Calculated properties

With r2SCAN, we obtain for Ba3Al [Pnma] a principal EFG component Vzz at the Al site of 0.99 ×10²¹ V/m², an EFG asymmetry parameter η at the Al site of 0.74, a modulus of the aluminum nuclear quadrupole coupling e²Qq/h of 3.52 MHz and a frequency of the uppermost Al NQR line of 0.973 MHz.
With r²SCAN+U, we obtain for NaFe3Al6Si6O21(BO3)3F [R3m] a principal EFG component Vzz at the Al site of 0.61 ×10²¹ V/m², an EFG asymmetry parameter η at the Al site of 0.82, a modulus of the aluminum nuclear quadrupole coupling e²Qq/h of 2.15 MHz, a frequency of the uppermost Al NQR line of 0.585 MHz, a principal EFG component Vzz at the Si site of -1.62 ×10²¹ V/m² and an EFG asymmetry parameter η at the Si site of 0.69.